Simulation summary

Ta3Co (Cmcm) / DFT-HSE06 / calculated band gap 0.00 eV
BaSrHgGe (F-43m) / MS-B86bl / calculated band gap 0.00 eV
Cr5Ga2C3 (R-3m), at 4 GPa / DFT-r2SCAN / calculated band gap 0.00 eV
TiHf2NbO8 (C222) / SOGGA11 / calculated band gap 0.00 eV
SrCaGeO4 (Cmcm) / DD-r²SCANH / calculated band gap 5.86 eV
K3AsS4 (I-42m) / LAK / calculated band gap 2.67 eV
Zr3CrIn2C2 (P3m1) / PBEsol+DMFT / calculated band gap 0.00 eV
Li2CaPbCl6 (R3) / DFT-HSE06 / calculated band gap 5.28 eV
InGa4AlP6 (Pmm2), +2% strain applied along the [001] axis / DFT-HSE06 / calculated band gap 2.15 eV
Sc3NbCo4 (P4/mmm) / BEEF-vdW / calculated band gap 0.00 eV
PbLi4P2 (Cmmm), cell parameters taken from CaLi4P2 / vdW-DF3-opt1 / calculated band gap 0.00 eV
Ti6C3S2 (C2/m), +2% equibiaxial strain in (100), other strain components zero / DFT (LDA) / calculated band gap 0.00 eV
MnP-type vanadium(II) sulfide, -2.4% equibiaxial strain in (010), other strain components zero / MGGAC / calculated band gap 0.00 eV
niobium(IV) oxide (I4_1/amd) / HISS / calculated band gap 0.00 eV; vs experiment: NbO2 (I41/a): band gap = 0.88 eV
Be2Zn5S7 (R3m), +1% biaxial strain in the (0001) plane / DFT-HSE06 / calculated band gap 3.68 eV
LuNiGa5 (P4/mmm), +4.5% biaxial strain in the (001) plane, other dimensions held / HSE12s / calculated band gap 0.00 eV